Computed values

| compound | space group | case | method | volume per atom [Å³/atom] |
|---|---|---|---|---|
| CuAl6 | C2/m | at 10 GPa | EAM (force field) | 14.0 |